Calculated properties

| crystal | symmetry | case | method | remark | full width at half maximum of the emission band at 0 K for hole capture at charge -1 [eV] |
|---|---|---|---|---|---|
| monoclinic HfO2 | P21/c | F_O–H_i complex, O site in a shell of 3 Hf, mean radius 2.08 Å, charge states 0 and -1 with net moments of 0 μB and 1 μB respectively | hybrid DFT (HSE06) | one charge is never the lowest (negative U); the host also self-traps holes; such values missed their lab check | 0.54 |